DFT results

We ran MACE-MPA-0 (machine-learned potential) on HfNi6As (P4/mmm, #123) and found that its volume per atom is 12.2 A^3/atom. We ran PBEsol+SOC on ZrWGe (P4/nmm, #129) (remark: doubtful: it includes the strain energy of another functional's geometry) and found that its E_f is -0.49 eV atom⁻¹. When chalcopyrite copper aluminum disulfide (-1% biaxial strain in the (001) plane) is calculated with HSE06, the calculated electronic band gap is 3.26 eV. When unstrained CuAlS2 (chalcopyrite, I-42d) is measured, the band gap is 3.5 eV. When Cs2RbMnO4 (Imm2, #44) (spins parallel) is calculated with LDA+U, the largest atomic spin magnetic moment is 1.827 μB.